Calculated properties

1. AgCuBr2 in P-4m2: DFT-PBE (remark: doubtful: the cell and its end members may not have kept one structure) energy of mixing from AgBr and CuBr in the F-43m structure 6.116 meV/atom